Computed values

Within EAM (force field), Al2CuNi (Imm2) (+2% biaxial strain in the (001) plane) (remark: doubtful: it relaxed to a cell whose proportions differ from the given one's by over 8%) is found to have an average volume per atom of 14 Å3/atom.
Within HSE06 hybrid DFT, stannite-type copper zinc silicon sulfide is found to have a calculated smallest direct gap of 2.560 eV. In the lab, Cu2ZnSiS4 (wurtz-stannite, Pmn21) shows a smallest direct gap of 3.48 eV (single crystal, E parallel to c, extrapolated to 0 K, piezoreflectance).
Ga4NPAs2 (P-4m2) was studied in BEEF-vdW, where its VRH shear modulus G equals 47.16 GPa, its modulus of elasticity (Hill average) equals 117.0 GPa, its elastic stiffness c11 equals 144.1 GPa, its elastic stiffness c12 equals 31.36 GPa, its elastic stiffness c13 equals 50.92 GPa and its elastic stiffness c33 equals 120.1 GPa.
Zn4P6N12S (I-43m) (-3% uniaxial strain along [111]) was studied in DFT (PBEsol), where its me* equals 3.65 m0.
Sc4CSeS2 (Cccm) was studied in v2-sregTM, where its electronic DOS in a window of about ±0.4 eV centered on the Fermi energy equals 0.370 states/eV per atom.
Within HSE06 hybrid DFT, Mo2Se (P-3m1) (remark: doubtful: it includes the strain energy of another functional's geometry) is found to have a ΔHf of 0.3 eV/atom.
Co2La2Ge (R-3m) was studied in r2SCAN+rVV10, where its average volume per atom equals 24 Å3/atom.
Within rev-vdW-DF2, Mo3TiS2Te6 (P3m1) is found to have an average volume per atom of 24 Å3/atom.
Within r2SCAN meta-GGA, TaLi3S3Te (R3m) (remark: doubtful) is found to have a me* of 1.79 m0.
A sheet of copper(II) chloride (CuCl2) (+2.4% uniaxial strain in its plane, at right angles to a shortest lattice vector, other dimensions held) was studied in r2SCAN+D4, where its highest spin moment of any atom equals 0.550 Bohr magnetons.
ZrLa2CaO6 (R3) was studied in DFT (PBEsol), where its ΔHf equals -3.5 eV/atom.
Within HSE06 hybrid DFT, Ni5PtPdCo2 (P1) (remark: doubtful: the cells may be in different spin or electronic states, so their differences needn't come from the stated change) is found to have an electronic DOS in a window of about ±0.4 eV centered on the Fermi energy of 0.300 states/eV per atom, a degree of spin polarisation around EF of -33.99 % and a highest spin moment of any atom of 2.276 Bohr magnetons.
1T''-vanadium ditelluride (+2% biaxial strain in the (010) plane) was studied in vdW-DF-cx, where its electronic DOS in a window of about ±0.2 eV centered on the Fermi energy equals 0.646 states/eV per atom.
GaSc3 (Pm-3m) was studied in r2SCAN meta-GGA, where its average volume per atom equals 21 Å3/atom.
RhCo2Cu2Al (Imm2) was studied in r2SCAN meta-GGA, where its magnetization M equals 0.7 μB/atom.
Within DFT (PBEsol), Mn2CdGeO6 (R3) (on the lattice of MgMn2GeO6) is found to have a magnetization M of 0.2 μB/atom.